crystal, symmetry, system, theory, remark, result
monoclinic ZrO₂, #14, "hydrogen-magnesium pair (Hᵢ–Mg_Zr), most stable configuration of each charge state", DFT (r2SCAN), the pair may not be bound; not checked against measurements, "minimum principal component of the elastic dipole tensor, charge state -3, Fermi level at the valence band maximum (positive for expansion) -1.8 eV; elastic dipole tensor, middle principal component, q = -3, E_F at VBM, positive if the defect expands the lattice 3.4 eV; largest principal elastic dipole component, q = -3, Fermi level referenced to and set at the VBM (positive sign for lattice dilation) 16.9 eV"
AlI on Mo(321), -, -, optB88-vdW//rev-vdW-DF2, the same calculation in rev-vdW-DF2 missed its lab check, "binding energy to the surface (negative if bound) -3.94 eV; formation energy (reference species: Al(s), HI(g), H₂(g)) -3.62 eV"